DFT results

At the DD-PBE0 on HSE06 geometries level, Fe on Ga's site next to interstitial N in wurtzite GaN (space group P63mc) (charge +2, spin 2, about C1 symmetry, nucleus: Ga with 4 N at 1.94 to 1.97 Å, 3.26 Å from the atom with the most spin) (remark: may be spin-contaminated; the sign means little, as η is near 1) shows a ⁶⁹Ga quadrupole coupling constant of 7.16 MHz.

At the HSE06 level, Ga-site Fe (Fe$_{Ga}$) in monoclinic Ga$_2$O$_3$ (charge -1, spin 2, on the Ga site with 6 O at a mean 2.00 Å, about Cs symmetry, nucleus: Ga with 6 O at 1.89 to 2.11 Å, 3.04 Å from the atom with the most spin, mean of 2 alike) shows a ⁶⁹Ga quadrupole coupling constant of -7.96 MHz, an EFG asymmetry parameter η of 0.56, an atomic spin population (Voronoi partitioning) of -0.001 electrons and a l = 0 projected spin population in the atom's PAW sphere of -0.002 electrons.